Computed values

compound; space group; case; measured; method; vacuum work function [eV]
TaC; -; (001) film, about 9 Å thick, with Hf for the outermost Ta; -; PW91; 3.35
TaW2S6; -; sheet; -; PBE+SOC; 5.75
tetragonal ZrAl3(100) slab; -; 4.0-Å-thick slab; ZrAl3 (phase not stated): work function 3.31 eV (1400 K, approximate); PBEsol; 4.01
rock-salt LuBi(001) slab; Fm-3m, No. 225; 6.2-Å-thick slab; -; PBE; 4.15